Within LDA, L12 TaIr3 (Pm-3m) is found to have a D(E) averaged from about 0.4 eV below to about 0.4 eV above EF of 0.437 states/eV per atom.
Ge₃Y₂ (Immm, orthorhombic) was studied in GGA-PBEsol, where its D(E) averaged from about 0.4 eV below to about 0.4 eV above EF equals 0.369 states/eV per atom.
Within optB88-vdW, Nb₃Ru (Pm3̄n, cubic) is found to have a D(E) averaged from about 0.4 eV below to about 0.4 eV above EF of 0.812 states/eV per atom.
A neutral W vacancy in WCr2 (Fd-3m) (24-atom cell) was studied in HSEsol, where its D(E) averaged from about 0.4 eV below to about 0.4 eV above EF equals 0.657 states/eV per atom.